formula & theory & remark & d$_{min}$(C–Ir), adsorbate C to surface Ir [Å] & d$_{min}$(O–Ir), adsorbate O to surface Ir [Å] & intra-adsorbate C–H bond length [Å] & intra-adsorbate C–O bond length [Å] \\
\hline
HCHO(ads) on Ir(111) & rev-vdW-DF2 & some starts fell apart, so it may be short-lived & 2.10 & 2.17 & 1.10 & 1.42 \\